| Formula | Space group | Case | Method | Remark | Result |
|---|---|---|---|---|---|
| Al2PSb | P3m1 | +2% biaxial strain in the (0001) plane | DFT-PBEsol | - | lowest zone-center optical phonon frequency (negative if imaginary) 64.41 1/cm |
| half-Heusler CoMnTe | - | - | DFT-HSE06 | - | mean atomic volume 17 Å^3/atom |
| CuCdInS₃ (copper cadmium indium sulfide) | Cm, #8 | - | DFT (LDA) | - | mean atomic volume 22 Å^3/atom |
| CN₄Ru₂W₃ | P3m1, #156 | - | PBEsol+DMFT | - | largest local d moment surviving at long times in the paramagnet 0.459 Bohr magnetons; maximum instantaneous local moment of a d shell 1.731 Bohr magnetons; quasiparticle mass renormalisation 1.283 |
| NaZr₂BiTe₂ (sodium zirconium bismuth telluride) | R3̄m, #166 | pressurized to 1.5 GPa | PET-OMAD-S (machine-learned potential) | doubtful: it relaxed to a cell whose proportions differ from the given one's by over 8% | lowest zone-center optical phonon frequency (negative if imaginary) 70.24 1/cm |
| CaZn₂GaSi (calcium zinc gallium silicide) | I4mm, #107 | - | DFT-r2SCAN | - | elastic stiffness c33 160.7 GPa; elastic stiffness c44 60.34 GPa; ν_H 0.205; polycrystalline longitudinal sound velocity 5.415 km s⁻¹; polycrystalline transverse sound velocity 3.299 km s⁻¹; θ_D from elastic constants 412.5 K |
| Pt₂B₃ (platinum boride) | P6₃/mmc, #194 | - | DFT-r2SCAN | - | calculated energy gap 0.0 eV |
| ordered BaSe₀.₂₅Te₀.₇₅ | Pmmm, #47 | pressurized to 1.5 GPa | DFT-HSE06 | - | calculated energy gap 2.3 eV |